{"compound": "tetragonal potassium neptunium fluoride (KNpF₈)", "space_group": "P4/nmm, No. 129", "method": "r2SCAN shifted to the HSE06 gap + spin-orbit coupling", "n⊥c (λ = 589 nm)": 1.98, "refractive index at 589 nm for light polarized along c": 1.99}
{"compound": "ZnTiV(PO4)3", "space_group": "Cc", "method": "r2SCAN+U shifted to the HSE06 gap", "refractive index at 589 nm at 52° to the c axis": 1.84, "real part of the refractive index for E ∥ b at 589 nm": 1.84, "589 nm refractive index along an indicatrix axis inclined at 18° to a": 1.94}
{"compound": "rhombohedral vanadium selenide (VSe₂)", "space_group": "R3m, No. 160", "method": "r2SCAN+rVV10 shifted to the HSE06 gap", "n⊥c (λ = 589 nm)": 3.96, "refractive index at 589 nm for light polarized along c": 4.08}
{"compound": "tetragonal barium calcium zirconium oxide (Ba₄CaZr₅O₁₅)", "space_group": "I-42m, No. 121", "method": "r2SCAN shifted to the HSE06 gap", "n⊥c (λ = 589 nm)": 2.07, "refractive index at 589 nm for light polarized along c": 2.08}
{"compound": "monoclinic MnNbOF₅·4H₂O", "space_group": "P2₁, No. 4", "method": "r2SCAN+U+rVV10 shifted to the HSE06 gap", "589 nm refractive index along an indicatrix axis inclined at 18° to a": 1.52, "real part of the refractive index for E ∥ b at 589 nm": 1.54, "refractive index at 589 nm at 36° to the c axis": 1.66}
{"compound": "monoclinic BCsP₂Rb₂", "space_group": "C2/c, No. 15", "method": "r2SCAN+rVV10 shifted to the HSE06 gap", "refractive index at 589 nm at 51° to the c axis": 2.06, "real part of the refractive index for E ∥ b at 589 nm": 2.07, "589 nm refractive index along an indicatrix axis inclined at 30° to a": 2.94}
{"compound": "monoclinic BaH₂N₂Sr₃", "space_group": "Cm, No. 8", "method": "r2SCAN shifted to the HSE06 gap", "real part of the refractive index for E ∥ b at 589 nm": 2.46, "refractive index at 589 nm for light polarized along c": 2.46, "index of refraction for 589 nm light polarized perpendicular to the bc-plane": 2.52}
{"compound": "Ba3GdScS6", "space_group": "R-3c", "method": "r2SCAN+rVV10 shifted to the HSE06 gap", "n⊥c (λ = 589 nm)": 2.41, "refractive index at 589 nm for light polarized along c": 2.59}
{"compound": "tetragonal AgFeOSe", "space_group": "P4/nmm, No. 129", "method": "r2SCAN shifted to the HSE06 gap", "n⊥c (λ = 589 nm)": 2.55, "refractive index at 589 nm for light polarized along c": 3.53}
{"compound": "monoclinic strontium iron titanium oxide (Sr₅FeTi₄O₁₅)", "space_group": "C2/m, No. 12", "method": "r2SCAN+U shifted to the HSE06 gap", "index of refraction at 31° to the b-axis for a wavelength of 589 nm": 2.45, "refractive index at 589 nm at 46° to the c axis": 2.45, "589 nm refractive index along an indicatrix axis inclined at 21° to a": 2.74}
{"compound": "trigonal potassium zinc palladium fluoride (K₃Zn₂PdF₉)", "space_group": "P-3m1, No. 164", "method": "r2SCAN shifted to the HSE06 gap", "n⊥c (λ = 589 nm)": 1.57, "refractive index at 589 nm for light polarized along c": 1.55}
{"compound": "triclinic Br₆IK₂Na", "space_group": "P-1, No. 2", "method": "r2SCAN+rVV10 shifted to the HSE06 gap", "589 nm refractive index along an indicatrix axis inclined at 51° to a": 1.74, "index of refraction at 40° to the b-axis for a wavelength of 589 nm": 2.59, "refractive index at 589 nm at 29° to the c axis": 4.27}
{"compound": "Na3CrNp2S6", "space_group": "C2/m", "method": "r2SCAN shifted to the HSE06 gap", "index of refraction at 3° to the b-axis for a wavelength of 589 nm": 1.54, "589 nm refractive index along an indicatrix axis inclined at 5° to a": 1.83, "refractive index at 589 nm for light polarized nearly perpendicular to the ab plane": 2.26}
{"compound": "rhombohedral potassium tin phosphide (KSnP)", "space_group": "R3m, No. 160", "method": "r2SCAN+rVV10 shifted to the HSE06 gap", "n⊥c (λ = 589 nm)": 3.63, "refractive index at 589 nm for light polarized along c": 3.09}
{"compound": "orthorhombic cobalt gallium selenide (CoGaSe₃)", "space_group": "Pnma, No. 62", "method": "r2SCAN shifted to the HSE06 gap", "real part of the refractive index for E ∥ a at 589 nm": 3.71, "real part of the refractive index for E ∥ b at 589 nm": 4.32, "refractive index at 589 nm for light polarized along c": 3.98}
{"compound": "monoclinic C₁₂H₈CoN₄", "space_group": "C2/c, No. 15", "method": "r2SCAN+rVV10 shifted to the HSE06 gap", "real part of the refractive index for E ∥ b at 589 nm": 1.72, "refractive index at 589 nm normal to the ab plane": 1.78, "real part of the refractive index for E ∥ a at 589 nm": 2.13}
{"compound": "AsPO5", "space_group": "C2/c", "method": "r2SCAN shifted to the HSE06 gap", "589 nm refractive index along an indicatrix axis inclined at 4° to a": 1.78, "real part of the refractive index for E ∥ b at 589 nm": 1.80, "refractive index at 589 nm for light polarized nearly perpendicular to the ab plane": 1.82}
{"compound": "LiRaP", "space_group": "Pnma", "method": "r2SCAN+rVV10 shifted to the HSE06 gap", "real part of the refractive index for E ∥ a at 589 nm": 3.62, "real part of the refractive index for E ∥ b at 589 nm": 3.40, "refractive index at 589 nm for light polarized along c": 3.92}
{"compound": "MnMoN2", "space_group": "P63/mmc", "method": "r2SCAN shifted to the HSE06 gap", "n⊥c (λ = 589 nm)": 5.02, "refractive index at 589 nm for light polarized along c": 4.13}
{"compound": "Li2SrGeSe4", "space_group": "I-42m", "method": "r2SCAN shifted to the HSE06 gap", "n⊥c (λ = 589 nm)": 2.47, "refractive index at 589 nm for light polarized along c": 2.42}
{"compound": "Ag2FeSiS4", "space_group": "Pc", "method": "r2SCAN shifted to the HSE06 gap", "real part of the refractive index for E ∥ b at 589 nm": 2.38, "real part of the refractive index for E ∥ a at 589 nm": 2.41, "refractive index at 589 nm normal to the ab plane": 2.43}
{"compound": "triclinic C₁₄H₁₆MgN₂O₁₂", "space_group": "P-1, No. 2", "method": "r2SCAN+rVV10 shifted to the HSE06 gap", "refractive index at 589 nm at 24° to the c axis": 1.56, "589 nm refractive index along an indicatrix axis inclined at 48° to a": 1.86, "index of refraction at 50° to the b-axis for a wavelength of 589 nm": 1.89}
{"compound": "Ru(NH3)4(HSO3)2", "space_group": "P21/c", "method": "r2SCAN+rVV10 shifted to the HSE06 gap", "refractive index at 589 nm at 50° to the c axis": 1.70, "589 nm refractive index along an indicatrix axis inclined at 24° to a": 1.78, "real part of the refractive index for E ∥ b at 589 nm": 1.81}
{"compound": "rhombohedral GeSe₂Zn", "space_group": "R3m, No. 160", "method": "r2SCAN+rVV10 shifted to the HSE06 gap", "n⊥c (λ = 589 nm)": 3.62, "refractive index at 589 nm for light polarized along c": 3.68}
{"compound": "triclinic Cl₈Ge₂MgPb", "space_group": "P-1, No. 2", "method": "r2SCAN shifted to the HSE06 gap + spin-orbit coupling", "589 nm refractive index along an indicatrix axis inclined at 39° to a": 2.02, "index of refraction at 37° to the b-axis for a wavelength of 589 nm": 2.07, "refractive index at 589 nm at 20° to the c axis": 2.10}
{"compound": "C9H11NO5S", "space_group": "P21", "method": "r2SCAN+rVV10 shifted to the HSE06 gap", "real part of the refractive index for E ∥ b at 589 nm": 1.65, "refractive index at 589 nm nearly parallel to a*": 1.71, "refractive index at 589 nm at 9° to the c axis": 1.78}
{"compound": "rhombohedral lanthanum magnesium arsenide (LaMg₃As₃)", "space_group": "R-3, No. 148", "method": "r2SCAN+rVV10 shifted to the HSE06 gap", "n⊥c (λ = 589 nm)": 3.48, "refractive index at 589 nm for light polarized along c": 3.99}
{"compound": "monoclinic nickel niobium oxide (NiNbO₄)", "space_group": "P2/c, No. 13", "method": "r2SCAN+U shifted to the HSE06 gap", "refractive index at 589 nm at 32° to the c axis": 3.19, "real part of the refractive index for E ∥ b at 589 nm": 4.06, "589 nm refractive index along an indicatrix axis inclined at 36° to a": 4.18}
{"compound": "monoclinic sodium iridium hydride (Na₂IrH₇)", "space_group": "C2/c, No. 15", "method": "r2SCAN+rVV10 shifted to the HSE06 gap", "refractive index at 589 nm at 21° to the c axis": 1.83, "589 nm refractive index along an indicatrix axis inclined at 57° to a": 1.84, "real part of the refractive index for E ∥ b at 589 nm": 1.85}
{"compound": "Na2CeGeTe4", "space_group": "P2/m", "method": "r2SCAN+rVV10 shifted to the HSE06 gap", "refractive index at 589 nm at 49° to the c axis": 3.05, "589 nm refractive index along an indicatrix axis inclined at 30° to a": 3.19, "real part of the refractive index for E ∥ b at 589 nm": 3.36}
{"compound": "tetragonal cesium sodium osmium oxide (CsNaOsO₄)", "space_group": "I-4, No. 82", "method": "r2SCAN shifted to the HSE06 gap", "n⊥c (λ = 589 nm)": 1.89, "refractive index at 589 nm for light polarized along c": 1.68}
{"compound": "TcAlGe", "space_group": "I4mm", "method": "r2SCAN shifted to the HSE06 gap", "n⊥c (λ = 589 nm)": 4.66, "refractive index at 589 nm for light polarized along c": 5.13}